DFT results

We ran transition-state theory on rev-vdW-DF2//r2SCAN+rVV10 (no better than guessing on published processes) on the initial uptake of tricarbonyl(trimethylenemethane)ruthenium after the inhibitor bis(dimethylamino)dimethylsilane (100 Pa; a layer with a one-molecule gap in each cell wherever it stays, which leaves SiOCH with none) on bare C54-TiSi2(001) versus methylated amorphous SiO2 (a model of SiOCH), with 2.8 Si-CH3 and 1.4 OH per nm² (precursor at 10 Pa) (remark: this method missed its lab check on sticking probabilities; first steps on ideal surfaces, not a film's selectivity; one patch of a glass that a learned potential made; the limits are for a further step that takes 1 s or no time; the slab has a lower form; the slab may have a lower form; this approach missed its lab check on selectivity; uptake on SiOCH may be too low; uptake on TiSi2(001) may be too high) and found that its lower bound on log₁₀(r_TiSi₂(001)/r_SiOCH) at 250 °C is 9.9, its lower bound on log₁₀(r_TiSi₂(001)/r_SiOCH) at 350 °C is 9.0, its log10(r_TiSi₂(001)/r_SiOCH) upper bound (250 °C) is 12.3 and its log10(r_TiSi₂(001)/r_SiOCH) upper bound (350 °C) is 13.1.